PBEsol on r2SCAN+rVV10 geometries gives a free-standing β-Ga2O3 (010) slab (C2/m phase) with 10 cation layers (hkl in the 12.2 × 3.0 × 5.8 Å cell setting, 2 H2O/69 Å² adsorbed on each face) (remark: not checked against measurements) an energy relative to the bulk β (C2/m) phase and free H2O at 0 K of 125.0 meV per cation.